Calculated properties

Formula & Symmetry & Case & Functional & Remark & Result \\
\hline
gas-phase electron-impact dissociative ionization TiF(OH)$_3$ + e⁻ → F⁺ + Ti(OH)$_3$ + 2e⁻ & - & - & ωB97M-V//ωB97X-D3(BJ) & not checked against measurements & 0 K thermochemical threshold energy 23.08 eV \\
bare, unpassivated (0001) surface of the α polymorph of Al$_2$O$_3$ & - & C atom (bonded to H, 2 C and Pt, and to Al of the surface) of intact adsorbed Pt(MeCp)Me3, coverage 0.73 per nm² & r2SCAN on r2SCAN+rVV10 geometries & - & atoms-in-molecules (AIM) charge on C in the ground state -0.43 e; net Bader charge of the core-ionized carbon atom, core-hole charge included -1.36 e; Bader electrons gained by the adsorbate upon core-hole creation (overestimates the charge transfer) 0.09 \\
Si(100)-(2×1), with one H on each dimer atom, after replacing 5.1 H per nm² by Cl & - & reaction H(surface) + HCl(g) → Cl(surface) + H2(g), 1.18 nm² cell & r2SCAN+rVV10 & this method missed its lab check on metals & cumulative average reaction energy up to this coverage, starting from zero -0.82 eV; coverage-averaged reaction energy, 3.4 nm⁻² → this coverage -0.79 eV \\
aqueous cleavage of the Si-Si bond of SiH3-SiH3 (a cluster model of silicon) by HF with acetic acid & - & 3 further explicit waters, etchant at 1 mol/L, its parts already together, direct path with no adduct & PBE0-D3(BJ)/SMD//B3LYP-D4 & this method missed its lab check & ΔG of the reactant complex vs. separated reactants (25 °C) 30.0 kJ/mol; free energy of activation (ΔG‡) measured from the separate reactants for Si-Si bond rupture accompanied by Si-F bond formation and 4 hydrogen transfers at 25 °C 110.6 kJ/mol; G(product complex) − G(separated reactants) at 25 °C -35.7 kJ/mol \\
initially bare Si0.5Ge0.5(100), with buckled dimers (p(2×2)), after adsorbing 13.1 F per nm² & - & 1.23 nm² cell & r2SCAN+rVV10 & a rebuilt layer, which a real surface needn't reach; one random arrangement of the alloy & avg. Bader partial charge prior to modification, surface Ge binding 1 added F 0.08 e; mean net atomic charge (Bader) after modification, surface Ge with 1 added F neighbours 0.56 e; mean length of the intact back bonds to Ge, Si before the modification (surface Ge bonded to 1 F of the added atoms) 2.509 Å; mean length of the intact back bonds to Ge, Si after the modification (surface Ge bonded to 1 F of the added atoms) 2.417 Å \\
solid In$_2$O$_3$ & Ia-3 & etch reaction 1/2 In2O3(s) + 3 H(Me2amd)(g) → In(Me2amd)3(g) + 1.5 H2O(g) (Me2amd = N,N'-dimethylacetamidinate) & ωB97M-V//r2SCAN+rVV10 & only r2SCAN+rVV10 has a lab check's verdict & overall energy of reaction per atom etched 1.20 eV \\
amorphous Si$_3$N$_4$ with 4.3 NH$_2$ and 4.3 NH per 100 Å² of surface & - & HfCl4 adsorbed on a full inhibitor layer of hexafluoroacetylacetone (enol) (bound by Hhfac + NH2* → C5HO2F6* + NH3; 1.7 per nm²), 1.16 nm² cell & transition-state theory on optB88-vdW//r2SCAN+rVV10 & not checked against measurements; one patch of a glass that a learned potential made; the slab has a lower form; with estimated vibrations & Arrhenius activation energy for molecular desorption (250 °C) 0.84 eV; log10 of the molecular desorption rate constant in s⁻¹ at 150 °C 8.8; log10 of the molecular desorption rate constant in s⁻¹ at 250 °C 10.7; log10 of the molecular desorption rate constant in s⁻¹ at 350 °C 12.0 \\
SiO$_2$ (amorphous, low density) & - & one H2O molecule, at one cell's lowest site, centred 2.69 Å from the nearest atom of the undisturbed glass, closest contact H to O 2.11 Å, at rest & r2SCAN+rVV10 & the glass is a bond-switching model & 7th highest harmonic frequency of the guest (host atoms fixed) 170 cm^-1; 8th highest harmonic frequency of the guest (host atoms fixed) 150 cm^-1; 9th highest harmonic frequency of the guest (host atoms fixed) 110 cm^-1 \\